First-principles data

- ZrClBr + Br⁺ + 2e⁻ channel in the electron ionization of gas-phase ZrClBr$_2$: PBE0-D3(BJ)//ωB97X-D3(BJ) (remark: not checked against measurements) 0 K thermochemical threshold energy 16.30 eV
- ion-pair production in the gas phase (e + YCl$_2$ → YCl⁺ + Cl⁻ + e): PBE0-D3(BJ)//ωB97X-D3(BJ) (remark: not checked against measurements) 0 K thermochemical threshold energy 7.95 eV
- GaH$_2$ + Cl⁻ channel of DEA to gaseous GaH$_2$Cl: ωB97M-V//ωB97X-D3(BJ) (remark: not checked against measurements) 0 K thermochemical threshold energy 0.97 eV
- dissociative attachment of a free electron to SbHF$_2$ (gas phase, products SbHF⁻ and F): CCSD(T)//ωB97X-D3(BJ) (remark: not checked against measurements) 0 K thermochemical threshold energy 3.31 eV
- gas-phase ion-pair formation e⁻ + GaH3(py) → GaH3⁻ + pyridine⁺ + e⁻, py: pyridine: PBE0-D3(BJ)//ωB97X-D3(BJ) (remark: not checked against measurements) 0 K thermochemical threshold energy 9.54 eV
- the gas-phase dissociative electron attachment e⁻ + GeF4(PH3) → GeF3(PH3) + F⁻: PBE0-D3(BJ)//ωB97X-D3(BJ) (remark: not checked against measurements) 0 K thermochemical threshold energy 1.66 eV
- gas-phase formation of the bare Ir⁺ ion via e⁻ + Ir(O$_2$CH) → Ir⁺ + O$_2$CH + 2e⁻: PBE0-D3(BJ)//ωB97X-D3(BJ) (remark: not checked against measurements; a ground state's spin is unsure) 0 K thermochemical threshold energy 11.85 eV
- gas-phase dissociative electron attachment e⁻ + GeH3(iPr) → GeH3⁻ + iPr: CCSD(T)//ωB97X-D3(BJ) (remark: not checked against measurements) 0 K thermochemical threshold energy 1.47 eV
- ion-pair production in the gas phase (e + [MgF$_2$]2 → MgF$_2$⁺ + MgF$_2$⁻ + e): PBE0-D3(BJ)//ωB97X-D3(BJ) (remark: not checked against measurements) 0 K thermochemical threshold energy 14.14 eV
- the gas-phase dissociative electron attachment e⁻ + W(CO)3(N2) → W(CO)3⁻ + N2: PBE0-D3(BJ)//ωB97X-D3(BJ) (remark: not checked against measurements) 0 K thermochemical threshold energy -0.69 eV
- gas-phase ion-pair formation e⁻ + AlMe3(OMe2) → AlMe2(OMe2)⁺ + CH3⁻ + e⁻: B2GP-PLYP-D3(BJ)//ωB97X-D3(BJ) (remark: not checked against measurements) 0 K thermochemical threshold energy 8.27 eV
- the gas-phase dissociative electron attachment e⁻ + SnHMe2 → SnHMe + CH3⁻: PBE0-D3(BJ)//ωB97X-D3(BJ) (remark: not checked against measurements) 0 K thermochemical threshold energy 1.82 eV